Computed values

Al4 Co6 Nb1 Ta1 [No. 139] by r2SCAN+rVV10 → volume 12.0 Å³/atom
Ca1 Cl3 Cs1 [No. 127] by DD-PBE0 → calculated smallest direct gap 8.720 eV
Ge1 Ir1 Mo1 [No. 216] by DFT (r2SCAN) → formation energy -0.16 eV/atom
CaFePtSi2 [I-4m2] by MS1 → calculated band gap 0.00 eV